Calculated properties

Ca1 Cs1 I3 (R-3c), Br(I), 1 in 18
functional: GW (G0W0 from PBEsol)
remark: doubtful: the cells may differ in a second way, such as a distortion that only some of them made, so their differences needn't come from the stated change
calculated largest energy gap near the Fermi level: 5.771 eV
calculated HOMO-LUMO energy gap ΔE_HL: 5.771 eV

ordered Ga0.125Al0.875P0.875As0.125 (Cm), Ge(Al) (site 1 of 7), 1 in 14
functional: HSE06
calculated largest energy gap near the Fermi level: 1.572 eV
calculated HOMO-LUMO energy gap ΔE_HL: 0.000 eV

As1 Cu1 O4 (C2/c)
functional: LC-ωPBE
remark: doubtful
calculated largest energy gap near the Fermi level: 8.269 eV

InGa4AlN6 (R3), neutral Al-on-Ga antisite (site 2 of 2), 24-atom cell
functional: PBEsol
calculated largest energy gap near the Fermi level: 1.807 eV
calculated HOMO-LUMO energy gap ΔE_HL: 1.807 eV

Cu3 S8 Ta2 Tl3 (P1), As(S) (site 1 of 4), 1 in 16
functional: HSEsol
calculated largest energy gap near the Fermi level: 1.613 eV
calculated HOMO-LUMO energy gap ΔE_HL: 0.933 eV
total spin moment per cell: 1 μB
largest local magnetic moment (spin contribution): 0.263 μB

Bi3O5 (P-1)
functional: MS-PBEl
calculated largest energy gap near the Fermi level: 1.492 eV
calculated HOMO-LUMO energy gap ΔE_HL: 1.492 eV

Ca1 Cs2 I4 (I4/mmm)
functional: DD-r2SCANH
calculated largest energy gap near the Fermi level: 6.297 eV
calculated HOMO-LUMO energy gap ΔE_HL: 6.297 eV

Cl6 Cu2 Sn1, V(Cu)[0] in a sheet, 36-atom cell
functional: PBEsol
calculated largest energy gap near the Fermi level: 0.958 eV
calculated HOMO-LUMO energy gap ΔE_HL: 0.000 eV